r²SCAN run on Mo3S4 [R-3] finished: Mo 4d projected DOS at the Fermi level (states/eV per Mo atom) = 0.94, S 3p projected DOS at the Fermi level (states/eV per S atom) = 0.26
r²SCAN run on Au3CoSc4 [P4/mmm, no. 123] finished: Sc 3d projected DOS at the Fermi level (states/eV per Sc atom) = 0.60, Co 3d projected DOS at the Fermi level (states/eV per Co atom) = 0.18, Au 5d projected DOS at the Fermi level (states/eV per Au atom) = 0.084
r²SCAN run on Zn7PtBa2 [P-4m2, no. 115] finished: Ba 5d projected DOS at the Fermi level (states/eV per Ba atom) = 0.95, Pt 5d projected DOS at the Fermi level (states/eV per Pt atom) = 0.22, Zn 3d projected DOS at the Fermi level (states/eV per Zn atom) = 0.007
r²SCAN run on Al2Pd8Ni [Immm, no. 71] finished: Ni 3d projected DOS at the Fermi level (states/eV per Ni atom) = 1.24, Pd 4d projected DOS at the Fermi level (states/eV per Pd atom) = 0.38, Al 3p projected DOS at the Fermi level (states/eV per Al atom) = 0.30
r²SCAN run on Sc7Sb [Fm-3m, no. 225] finished: Sc 3d projected DOS at the Fermi level (states/eV per Sc atom) = 0.97, Sb 5s projected DOS at the Fermi level (states/eV per Sb atom) = 0.003, Sb 5p projected DOS at the Fermi level (states/eV per Sb atom) = 0.075
r²SCAN run on VPd5Au4 [P4/mmm] finished: V 3d projected DOS at the Fermi level (states/eV per V atom) = 1.68, Pd 4d projected DOS at the Fermi level (states/eV per Pd atom) = 0.56, Au 5d projected DOS at the Fermi level (states/eV per Au atom) = 0.13
r²SCAN run on Ni5CaGe3 [P4/mbm, no. 127] finished: Ca 3d projected DOS at the Fermi level (states/eV per Ca atom) = 0.20, Ni 3d projected DOS at the Fermi level (states/eV per Ni atom) = 0.50, Ge 4s projected DOS at the Fermi level (states/eV per Ge atom) = 0.018, Ge 4p projected DOS at the Fermi level (states/eV per Ge atom) = 0.24
r²SCAN run on Co3WTi4 [P4/mmm, no. 123] finished: Ti 3d projected DOS at the Fermi level (states/eV per Ti atom) = 0.63, W 5d projected DOS at the Fermi level (states/eV per W atom) = 0.85, Co 3d projected DOS at the Fermi level (states/eV per Co atom) = 0.21